Calculated properties

- one Ga atom on suspended single-layer 1H-TaS2 containing one Ta vacancy: RPBE on rev-vdW-DF2 geometries (remark: not checked against measurements; a trap on the path costs more to leave) E_b for penetration through the sheet, from the landing site 0.09 eV
- amorphous In-Ga-Zn oxide (In:Ga:Zn = 2:3:1), Ga atom (bonded to 4 O; 2.49 Å from the defect) at interstitial H (charge -1; as H on metal; nearest metals Ga at 1.6 Å, Zn at 1.7 Å, Ga at 2.5 Å, Ga at 3.0 Å and In at 3.0 Å): r²SCAN (remark: such values missed their lab check; a learned potential made the glass; usually not the lowest form at this charge; includes a lasting rearrangement of the glass; the sign means little, as η is near 1) ⁷¹Ga quadrupole coupling constant (C_Q) -20.6 MHz, EFG asymmetry parameter η 0.93
- amorphous InGaZnO4, O atom (of a hydroxyl; neighbours In at 2.23 Å (which has 5 O), In at 2.28 Å (6 O), In at 2.52 Å (6 O); H at 0.974 Å; 0.97 Å from the defect) at interstitial H (charge +1; as a hydroxyl; nearest metals In at 2.4 Å, In at 2.6 Å, Ga at 2.9 Å, In at 3.0 Å and Ga at 3.1 Å): r2SCAN ΔSCF (remark: a learned potential made the glass; without the cell's charged background, about 0.2 eV higher per unit of positive charge) O 1s binding energy relative to the average for oxygen in the defect-free film 1.45 eV
- monoclinic Hf0.5Zr0.5O2, space group P21/c, doped with aluminum (6.25% of cation sites) and containing 1.56% compensating oxygen vacancies, in-plane lattice fixed to the polar phase's (001) plane at -2% biaxial strain, most stable orientation of this phase, one Hf15Zr15Al2O63 special quasirandom structure: r²SCAN (remark: not checked against measurements) shortest axis of the pseudocubic unit cell 4.929 Å, middle pseudocubic lattice parameter 5.155 Å, length of the longest pseudocubic cell edge 5.366 Å
- diamond-structure Si (Fd-3m) in which As replaces 0.781% of the atoms (N_As = 3.9×10²⁰ cm⁻³), non-SOC calculation, ordered array of neutral impurities, host at its undoped r2SCAN lattice constants: LAK on r2SCAN geometries (remark: not checked against measurements) free electrons per dopant 1
- a free-standing (101) film of 5 cation layers cut from tetragonal (P42/nmc) Hf0.5Zr0.5O2, indexed on a 3.6 × 3.6 × 5.2 Å cell, Hf and Zr in alternate planes, with 1 HCl taken up on each face per 45 Å² cell: LDA on r2SCAN+rVV10 geometries (remark: not checked against measurements; sensitive to the arrangement of H) magnitude of the vacuum-level step across the film 0.02 eV
- α-cristobalite SiO2(101) with 4.9 single silanols per nm², band of the O-H stretch of hydrogen-bonded OH bonded to Hf and Si (one mode per cell) at the reacting site after the step O-H* + HfCl4 → O-HfCl3* + HCl, 1.6 nm² cell: rev-vdW-DF2 (remark: such values missed their lab check in r2SCAN+rVV10; the product may have lower forms) harmonic frequency ω 3392 cm-1
- coincidence interface of Rh(111) with Ta-terminated WC-type TaN(0001), periodic interface cell with 16:13 surface cells, 13.9° between the lattices, TaN strain 1.5% × 1.5%: r2SCAN+rVV10 (remark: not checked against measurements; an idealized interface) work of separation on the Rh side of the interface, with the Rh interfacial layer left behind 4.27 J m⁻²
- diamond cubic Si [Fd-3m], C on Si's site next to Zn on Si's site, charge -1, Cs but nearly C3v symmetry, local vibrational mode: the 2nd highest of 3: PBEsol at r2SCAN's lattice harmonic mode frequency ω (64-site supercell, Brillouin zone sampled at one point) 653 cm-1
- monoclinic (P21/c) Hf0.5Zr0.5O2 with N on 1.56% of the anion sites and F on 1.56% of the anion sites, relaxed lattice parameters and positions (zero stress), one Hf16Zr16O62NF SQS, no configurational averaging: r²SCAN (remark: not checked against measurements) average high-frequency dielectric constant ε_∞ 4.71
- clean Si0.5Ge0.5(001)-2×1, band of the Si-Si stretch of SiH bonded to two Cl and Si (mixed with the motion of the slab's own bonds; symmetric Si-Cl stretch of Cl bonded to Si; one mode per cell) at the reacting site after the step SiH2Cl2(g) → SiHCl2* + H* (at the two atoms of one dimer (bare Si and bare Si)), 2.5 nm² cell: GGA-PBEsol (remark: not checked against measurements; the product may have lower forms) absolute IR intensity A per cell (E-field perpendicular to the surface) 4.2 km/mol
- bare (111) face of copper, tricarbonyl(trimethylenemethane)ruthenium adsorbed on a full inhibitor layer of butylamine (bound by BuNH2 → C4H10N* + ½ H2; 6.1 per nm²), less one molecule per cell,, surface cell area 1.48 nm²: transition-state theory on r2SCAN+rVV10 (remark: not checked against measurements; with estimated vibrations) log10 of the molecular desorption rate constant in s⁻¹ at 150 °C 12.6